formula; symmetry; method; phonon-limited resistivity at 300 K [μΩ cm]
tetragonal intermetallic SrZnBi2; I4/mmm; PBEsol + spin-orbit coupling; 130.0
Hf3Cu4Ge2; P-62m; PBEsol + spin-orbit coupling; 65.0
orthorhombic Pd3Te2 (palladium telluride); Cmcm; PBEsol + spin-orbit coupling; 41.0
Fe11Si5; Pm-3m; DFT-PBEsol; 54.0